At the GGA-PBEsol level, a thin film exposing the (110) face of LaAlGe (about 8 Å thick, with In for the outermost Al) shows a work function of 3.70 eV. At the HISS level, the (010) surface of Ti2NbMo3 [Amm2] (4.4 Å film) shows a work function of 4.37 eV. According to r²SCAN, the (110) surface of Zr4NbZn5 [P4/mmm] (4.8 Å film) has a work function of 4.37 eV. According to r²SCAN, a (001) film of LiInF3 (about 13 Å thick (on the ordered crystal's own axes)) has a work function of 5.50 eV.